Simulation summary

r²SCAN+rVV10 run on wurtzite GaN doped with 8.33% Lu on the cation sites, (0001) thin film, in-plane biaxial strain -1%, one Ga₄₄Lu₄N₄₈ quasirandom supercell, homogeneous ferroelectric switching along the path through the planar h-BN-like configuration finished: mean distance moved by the anions relative to the cations = 1.301 Å, path-averaged effective charge of an anion = -2.94 e
r²SCAN+rVV10 run on Al-doped polar orthorhombic ZrO₂ (Pca2₁) with Al on 6.25% of cation sites and charge-compensating vacancies on 1.56% of O sites, film orientation (001), biaxial strain 0%, one Zr₃₀Al₂O₆₃ SQS, switching path: uniform, polar ↔ spacer layer swap finished: mean distance moved by the anions relative to the cations = 0.420 Å, path-averaged effective charge of an anion = -1.98 e